| Crystal | Space group | System | Theory | Remark | Result |
|---|---|---|---|---|---|
| Pt8Pd | - | (110) film, about 12 Å thick ({100} on the underlying cubic axes), with Ru for the outermost Pt | HSE06 | - | calculated electronic band gap 0.00 eV |
| BaCaCdAsBi | Cmc21 | (100) surface, 6.8 Å film | SG4 | - | conduction band minimum below the vacuum level 3.30 eV |
| InGa5AsSb5 | P2 | neutral Ga vacancy (site 2 of 3), 24-atom cell, from the pure elements | r2SCAN | doubtful: the k-mesh, or the interpolation on it, may be too coarse | E_form 2.22 eV |
| Ba2Ag2AsSb | P-6m2 | - | PBEsol | - | lowest Γ-point phonon frequency excluding acoustic modes (imaginary reported as negative) 55.02 cm⁻¹ |